Simulation summary

Calculations on Rh4Sn3Si (Pm) with r²SCAN yield a DOS at E_F of 0.38 per eV per atom.
With r²SCAN, we obtain for Cr4V5 (I4/mmm) a DOS at E_F of 0.89 per eV per atom.
With r²SCAN, we obtain for Pd5TlSe (P4/mmm) a DOS at E_F of 0.45 per eV per atom.
Calculations on La3Sb2As (Immm) with r2SCAN+rVV10 yield a DOS at E_F of 0.067 per eV per atom.
Calculations on AgPt9V2 (P4/mmm) with r²SCAN yield a DOS at E_F of 0.90 per eV per atom.
Calculations on Pt3NiLa2P4 (P-4m2) with r²SCAN yield a DOS at E_F of 0.31 per eV per atom.
Calculations on T′-PdLa2O4 with r²SCAN yield a DOS at E_F of 0.39 per eV per atom.
With r²SCAN, we obtain for PtCa3N (Pnma) a DOS at E_F of 0.52 per eV per atom.
With r²SCAN, we obtain for SnMg14Ca (Amm2) a DOS at E_F of 0.42 per eV per atom.
With r²SCAN, we obtain for Ni11Zr9 (I4/m) a DOS at E_F of 0.58 per eV per atom.
With r²SCAN, we obtain for ZrRh2 (P63/mmc) a DOS at E_F of 0.52 per eV per atom.
Calculations on RhRuVMg (F-43m) with r²SCAN yield a DOS at E_F of 0.075 per eV per atom.
Calculations on Pd6HoNaO8 (Pm-3) with r²SCAN yield a DOS at E_F of 0.14 per eV per atom.
With r²SCAN, we obtain for Sn3AlSr3 (C2/m) a DOS at E_F of 0.25 per eV per atom.
Calculations on Al5Mg7Ba (Imm2) with r²SCAN yield a DOS at E_F of 0.38 per eV per atom.
Calculations on Zn23Ho6 (Fm-3m) with r²SCAN yield a DOS at E_F of 0.30 per eV per atom.
With r²SCAN, we obtain for Au2RhSr5 (C2/c) a DOS at E_F of 0.57 per eV per atom.
Calculations on RuNi2Sc5 (I4/mcm) with r²SCAN yield a DOS at E_F of 0.80 per eV per atom.
With r²SCAN, we obtain for Nb6C3N (R3) a DOS at E_F of 0.56 per eV per atom.
With r²SCAN, we obtain for VDyB4 (Pbam) a DOS at E_F of 0.17 per eV per atom.
With r²SCAN, we obtain for Ga12AuCa2 (P4/mmm) a DOS at E_F of 0.17 per eV per atom.
With r²SCAN, we obtain for Sc2Rh (Fd-3m) a DOS at E_F of 1.02 per eV per atom.
Calculations on SnRh2SrP (P4/nmm) with r²SCAN yield a DOS at E_F of 0.61 per eV per atom.
Calculations on Bi3Sc6As2Te (C2/m) with r²SCAN yield a DOS at E_F of 0.28 per eV per atom.